{"formula": "perovskite (SrZrO₃)_8 cell with In occupying 1 and Nb occupying 1 of the Zr positions", "case": "lowest-energy arrangement identified, zero stress, space group P1̄", "xc": "DD-PBE0 on r2SCAN+rVV10 geometries", "remark": "not checked against measurements", "theoretical band gap [eV]": 4.7}
{"formula": "zinc-blende GaAs", "sg": "F-43m", "case": "Ga on As's site next to Ga on As's site, charge +1, spin 1/2, about Cs symmetry, nucleus: Ga with 3 As at 2.44 to 2.46 Å and 1 Ga at 2.56 Å, 2.56 Å from the atom with the most spin, mean of 2 alike", "xc": "HSE06", "remark": "the ground state is unsure", "net spin on the atom (in its Voronoi cell) [electrons]": 0.143, "net s spin on the atom (in its PAW sphere) [electrons]": 0.013, "net p spin on the atom (in its PAW sphere) [electrons]": 0.104, "net d spin on the atom (in its PAW sphere) [electrons]": 0.011}
{"formula": "zinc-blende ZnS", "sg": "F-43m", "case": "Mo on Zn's site", "xc": "DD-RSH-CAM", "distance from the Mo atom to its nearest neighbour, S (charge -1) [Å]": 2.44, "displacement of the Mo atom from the lattice site (charge -1) [Å]": 0.19}
{"formula": "bare (010) face of beta-Ga₂O₃", "case": "surface O atom (bonded to Ga, and to C of the adsorbate; 0.1 Å below the adsorbate-free surface's top heavy atom) beside reacted hexafluorobutadiene (split into F (on Ga) and C4F5 (on Ga and O)), adsorbate coverage of 0.73 per nm²", "xc": "r2SCAN on r2SCAN+rVV10 geometries", "remark": "the surface is metastable, as it has a lower form; other products may be lower", "Bader charge of O (ground state) [e]": -1.25, "Bader charge of O (with the core hole, counting its charge) [e]": -0.74}
{"formula": "SiH₂I on Si-terminated NiSi₂(111) with a preadsorbed CO density of 7.8 × 10¹⁴ cm⁻²", "case": "supercell area of 1.15 nm²", "xc": "rev-vdW-DF2", "remark": "the layer has a lower arrangement that the search missed; the layer is metastable", "shortest bond from adsorbate Si to surface Si [Å]": 2.33, "Si-H bond length within the adsorbate [Å]": 1.49, "Si-I bond length within the adsorbate [Å]": 2.48}
{"formula": "the aqueous cleavage of the Si-Ge bond of SiH-Ge at a corner of a ten-atom cage cut from silicon and capped with H, as on a (111) face, with Si elsewhere (a cluster model of SiGe) by HF", "case": "3 further explicit waters, etchant at 1 mol/L, an alternative to the lowest path found, direct path with no adduct", "xc": "r2SCAN-D4/SMD//B3LYP-D4", "remark": "this method missed its lab check; ωB97M-V's barriers for Ge and SiGe are far above those from measured etch rates", "Gibbs energy barrier at 25 °C (largest rise from the reactants or any minimum reached first) [kJ/mol]": 109.4}
{"formula": "wurtzite AlN", "sg": "P63mc", "case": "Ru on Al's site, charge -2, 3 unpaired electrons, no free-carrier scattering, averaged over directions", "xc": "r2SCAN + T-matrix and Boltzmann transport", "remark": "this method missed its lab check on dopants that give free carriers; the defect's scattering is probably a little low; leaves out scattering by the defect's spin or reorientation", "lattice thermal conductivity at 300 K (1e17 defects/cm³) [W/(m K)]": 342, "lattice thermal conductivity at 300 K (1e18 defects/cm³) [W/(m K)]": 326, "lattice thermal conductivity at 300 K (1e19 defects/cm³) [W/(m K)]": 250, "lattice thermal conductivity at 300 K (1e20 defects/cm³) [W/(m K)]": 107, "lattice thermal conductivity at 300 K (1e21 defects/cm³) [W/(m K)]": 31.0}
{"formula": "β-Si₃N₄(0001) terminated with 6.0 NH₂ and 6.0 NH groups per nm²", "case": "reaction N-SiH2(NH2)* + NH3 → N-SiH(NH2)2* + H2 (co-reactant's ligand exchange; following N-H* + SiH2(NEt2)2 → N-SiH2(NEt2)* + HNEt2 and then N-SiH2(NEt2)* + NH3 → N-SiH2(NH2)* + HNEt2; the grafted Si is bonded to one NH of the surface), cell area 1.50 nm²", "xc": "r2SCAN+rVV10", "remark": "not checked against measurements", "adsorption energy before reaction (negative if bound) [eV]": -0.43, "reaction energy (from the separated reactants to the separated products) [eV]": -0.53, "reaction energy (from the separated reactants to the separated products, at the best site found) [eV]": -0.61, "reaction energy (from the separated reactants to the adsorbed products, before desorption) [eV]": -0.59, "desorption energy of the gaseous product [eV]": 0.06}
{"formula": "MoF₆(g) + (14/3) SiH₃Cl(g) ⟶ MoSi₂(s) + (7/6) SiCl₄(g) + (3/2) SiF₄(g) + 7 H₂(g)", "xc": "CCSD(T) with measured sublimation enthalpies and rev-vdW-DF2's formation energy of the solid", "reaction enthalpy at 298 K [eV]": -11.46}
{"formula": "I loss from SiI₃N(C(CH₃)(NCH(CH₃)₂))(CH(CH₃)₂)* to give SiI₂N(C(CH₃)(NCH(CH₃)₂))(CH(CH₃)₂)* + I* on CoSi₂(110) (Co/Si-terminated)", "xc": "optB88-vdW//rev-vdW-DF2", "remark": "not checked against measurements; a lower, chelated state may have been missed", "reaction energy (each species adsorbed separately) [eV]": -1.86}
{"formula": "a Ga vacancy near the interface of SiO2 on the polar faces of Al0.25Ga0.75N", "case": "5.8 Å into the Al0.25Ga0.75N from interface 1, the metal face, (0001), of Al0.25Ga0.75N against SiO2, at a site bonded to 4 N", "xc": "HSE06", "remark": "one site in one model; not converged with the cell's size; an unsure charge correction; this method missed its lab check", "transition level above valence band of amorphous SiO2 (-2/-3) [eV]": 3.18, "transition level below conduction band of amorphous SiO2 (-2/-3) [eV]": 4.29}
{"formula": "interstitial H near the interface of amorphous Al2O3 on ZnO(11-20)", "case": "2.7 Å into the amorphous Al2O3 from interface 1, bonded to 1 O at charge +1, bonded to 2 Al at charge -1, Fermi level at the VBM of ZnO, against H2 molecules", "xc": "r2SCAN", "remark": "one site in one model; not converged with the cell's size; not checked against measurements", "formation energy (charge +1) [eV]": -2.65, "formation energy (charge 0) [eV]": 2.40}